{"compound": "B4N3P(010)", "space_group": "Cm", "system": "5.4 Å film", "method": "MS2", "calculated Eg [eV]": 3.0}
{"compound": "wurtzite AlP", "space_group": "P63mc", "system": "(10-10) surface, 13.5 Å film", "method": "PBEsol", "ionization energy [eV]": 5.6}
{"compound": "γ-Ni(001)", "system": "6.9 Å film", "method": "PBE", "remark": "doubtful: it includes the strain energy of another functional's geometry", "E_surf [J/m^2]": 2.2, "measured": "Ni (Fm-3m): mean surface energy = 2.28 J/m² (crystal-vapor)"}
{"compound": "Cu3Au-type PtNi3", "system": "substitutional Pd on the Pt site, 1 in 8", "method": "PBE", "unit-cell parameter a [Å]": 3.652, "doped-site bond distance d_avg, averaged over the 12 nearest neighbours [Å]": 2.585, "relative variation of the volume per atom [%]": -0.097}